Simulation summary

W monomer on Cu(111) with a quarter of the first-layer atoms replaced by Pt by transition-state theory on r²SCAN+rVV10 (remark: not checked against measurements; the adatom is metastable, as it's lower once it enters or rearranges the surface; the added element's arrangement is assumed; the prefactor is assumed, and may be tenfold off) => exchange frequency per pathway with a surface atom at 25 °C 0.00015 s⁻¹, exchange frequency per pathway with a surface atom at 100 °C 0.24 s⁻¹, exchange frequency per pathway with a surface atom at 250 °C 1100 s⁻¹, exchange frequency per pathway with a surface atom at 400 °C 120000 s⁻¹
Cu monomer on Al(111) with a quarter of the first-layer atoms replaced by Si by transition-state theory on RPBE with r²SCAN+rVV10's prefactor (remark: not checked against measurements; the adatom is metastable, as it's lower once it enters or rearranges the surface; it's partly embedded in the top layer; the added element's arrangement is assumed; the prefactor is assumed, and may be tenfold off) => exchange frequency per pathway with a surface atom at 25 °C 1.4e+11 s⁻¹